Simulation summary

SrBaRu2O6 (P4/mmm), -1.5% biaxial strain in the (001) plane | SCAN | D(E) averaged from about 0.2 eV below to about 0.2 eV above EF 0.926 states/eV per atom | maximum local spin moment 0.000 μB
trigonal ordered W0.5Mo0.5N (P-3m1), +3% uniaxial strain along [1-100] | DFT-PBEsol | D(E) averaged from about 0.2 eV below to about 0.2 eV above EF 0.445 states/eV per atom | average electron speed at the Fermi level 7.187 10⁵ m/s | E(ε) − E(0) 13.49 meV/atom | uniaxial tensile stress (negative in compression) 14.56 GPa
cubic KLaZrRuO6 (F-43m) | vdW-DF-cx | D(E) averaged from about 0.2 eV below to about 0.2 eV above EF 0.315 states/eV per atom | near-EF spin polarization -49.53 % | maximum local spin moment 1.212 μB
hexagonal CeIr3B2 (P6/mmm), on the lattice of LuIr3B2 | DFT-PBEsol (remark: doubtful) | D(E) averaged from about 0.2 eV below to about 0.2 eV above EF 0.715 states/eV per atom
Pt (Fm-3m) | WC | D(E) averaged from about 0.2 eV below to about 0.2 eV above EF 1.837 states/eV per atom | average electron speed at the Fermi level 4.165 10⁵ m/s
hexagonal TiPdGe (P-62m), -3% biaxial strain in the (0001) plane | DFT-PBE | D(E) averaged from about 0.2 eV below to about 0.2 eV above EF 0.568 states/eV per atom
tetragonal ordered Cd0.25Hg0.75Se0.25Te0.75 (P4/mmm) | PBEsol+D3(BJ) | D(E) averaged from about 0.2 eV below to about 0.2 eV above EF 0.505 states/eV per atom
monoclinic CrBiMoSb3 (Pm), +2.4% uniaxial strain along [100], other dimensions held | PW91 | D(E) averaged from about 0.2 eV below to about 0.2 eV above EF 0.423 states/eV per atom | near-EF spin polarization -27.28 % | maximum local spin moment 3.633 μB
monoclinic RuPdNi2Ge4 (Pm) | DFT-PBE | D(E) averaged from about 0.2 eV below to about 0.2 eV above EF 0.354 states/eV per atom
orthorhombic PtS2 (Pnnm) | revPBE | D(E) averaged from about 0.2 eV below to about 0.2 eV above EF 0.473 states/eV per atom
tetragonal YPt2Sb2 (I4/mmm) | MS2 | D(E) averaged from about 0.2 eV below to about 0.2 eV above EF 0.350 states/eV per atom
Mo2GeO2, sheet | DFT-PBE | D(E) averaged from about 0.2 eV below to about 0.2 eV above EF 0.934 states/eV per atom
fcc Ca (Fm-3m), at 1 GPa | DFT-PBE | D(E) averaged from about 0.2 eV below to about 0.2 eV above EF 1.279 states/eV per atom | average electron speed at the Fermi level 3.673 10⁵ m/s | orientationally averaged unscreened plasma frequency 4.097 eV | direction-averaged ρλ 12.03 10⁻¹⁶ Ω m²
AgAl (P3m1) | DFT-PBE | D(E) averaged from about 0.2 eV below to about 0.2 eV above EF 0.277 states/eV per atom | average electron speed at the Fermi level 8.068 10⁵ m/s
Ta2VC3 (Immm) | DFT-PBEsol | D(E) averaged from about 0.2 eV below to about 0.2 eV above EF 0.428 states/eV per atom
InGaAl2Se6 (P-3m1) | SCAN | D(E) averaged from about 0.2 eV below to about 0.2 eV above EF 0.370 states/eV per atom
PbCaRu2O6 (I-42m) | DFT (LDA) | D(E) averaged from about 0.2 eV below to about 0.2 eV above EF 0.794 states/eV per atom | near-EF spin polarization -24.90 % | maximum local spin moment 0.753 μB
monoclinic RuPdGeSi (P21) | DFT (r2SCAN) | D(E) averaged from about 0.2 eV below to about 0.2 eV above EF 0.132 states/eV per atom
cubic LiMg2Pt (Fm-3m), -0.5% biaxial strain in the (001) plane | DFT-PBEsol | D(E) averaged from about 0.2 eV below to about 0.2 eV above EF 0.364 states/eV per atom | average electron speed at the Fermi level 8.141 10⁵ m/s | E(ε) − E(0) 0.191 meV/atom | ⟨σ∥⟩ (tension positive) -0.356 GPa
orthorhombic ScB3N4 (Imm2) | r2SCAN+D3(BJ)-ATM | D(E) averaged from about 0.2 eV below to about 0.2 eV above EF 0.146 states/eV per atom
CsCl-type YRh | WC (remark: doubtful) | D(E) averaged from about 0.2 eV below to about 0.2 eV above EF 0.560 states/eV per atom | average electron speed at the Fermi level 4.792 10⁵ m/s
hexagonal VSSe (P63mc) | PBE+D3(BJ) | D(E) averaged from about 0.2 eV below to about 0.2 eV above EF 0.425 states/eV per atom | near-EF spin polarization -33.65 % | maximum local spin moment 0.753 μB
rhombohedral GeSb2Te4 (R-3m) | DFT-PBE (remark: doubtful) | D(E) averaged from about 0.2 eV below to about 0.2 eV above EF 0.323 states/eV per atom
rock salt CdTe | WC | D(E) averaged from about 0.2 eV below to about 0.2 eV above EF 0.437 states/eV per atom | average electron speed at the Fermi level 5.903 10⁵ m/s